Calculated properties

| Crystal | Case | Theory | Intrinsic atomic orbital (IAO) charge of the Ta atom [e] | Intrinsic atomic orbital charge on the L-glutamate ligand [e] | Mean IAO fragment charge per hydroxido ligand [e] | net charge on the water ligand from IAO population analysis [e] | IAO charge on the most positive H [e] |
|---|---|---|---|---|---|---|---|
| aqueous-phase [Ta(C₅H₈NO₄)(OH)₄(H₂O)] | octahedral, singlet, ligand bound by 1 carboxyl O, protonated at amine N; ligand, in any protonation state: L-glutamate | ωB97M-V/SMD//B3LYP-D4 with no outer waters | 2.00 | -0.55 | -0.39 | 0.11 | 0.434 |